DFT results

- NiSb₃Zr₅ in #193, (112̄0)-oriented surface, terminated by Zr over 2 Sb: r²SCAN scalar surface stress ½ Tr f (positive if tensile) 1.0 N/m
- CuO₆Ru₂ in #136, (100)-oriented surface, terminated by 3 O over CuRu₂: r²SCAN scalar surface stress ½ Tr f (positive if tensile) 1.0 N/m
- GaSn₃Zr₅ in #193, (0001)-oriented surface, terminated by half a layer of Zr₂Ga over Zr₃Sn₃: r²SCAN scalar surface stress ½ Tr f (positive if tensile) 1.5 N/m
- PbS₄Yb₂ in #62, (110)-oriented surface, terminated by half a layer of S over YbS, YbS, Pb₂S₂, YbS, YbS and 2 S: r2SCAN+rVV10 scalar surface stress ½ Tr f (positive if tensile) 0.6 N/m
- Cu₂GaSr in #166, (101̄4)-oriented surface, terminated by Cu over SrGa: r²SCAN scalar surface stress ½ Tr f (positive if tensile) 0.4 N/m
- CuSiTm in #194, (101̄0)-oriented surface, terminated by half a layer of Tm over CuSi: r²SCAN scalar surface stress ½ Tr f (positive if tensile) -0.3 N/m
- europium triperchlorate in #176, (112̄0)-oriented surface, terminated by O over 2 O, half a layer of Cl₂O₂, 2 O, Cl, 2 O and Cl: r²SCAN scalar surface stress ½ Tr f (positive if tensile) 0.4 N/m
- m-B₃Ni₄, (111̄)-oriented surface, terminated by Ni over 2 Ni: r²SCAN scalar surface stress ½ Tr f (positive if tensile) 2.6 N/m